Formula & Symmetry & Case & Method & Result \\
\hline
orthorhombic NiMnCoFe & Pmmm & uniaxially strained by +1% along [100] & DFT-PBEsol & lattice constant a 3.488 Å; lattice constant b 3.445 Å; lattice constant c 3.463 Å; density 9.117 g/cm³; mean distance to the nearest neighbour 2.442 Å; shortest distance from Co to its first shell of neighbours 2.442 Å \\
monoclinic Bi$_{2}$SbGaTe$_{6}$ & Cm & (100) in-plane biaxial strain of +1% & rev-vdW-DF2 & lattice constant a 20.25 Å; lattice constant b 4.329 Å; lattice constant c 7.564 Å; density 6.962 g/cm³; mean distance to the nearest neighbour 2.970 Å; shortest distance from Bi to its first shell of neighbours 3.091 Å \\